* Ag2AlBSe4 (space group I-4): DFT (LDA) (remark: doubtful: it includes the strain energy of another functional's geometry) E_mix (ref. AgAlSe2 and AgBSe2, both I-42d) 4.954 meV atom⁻¹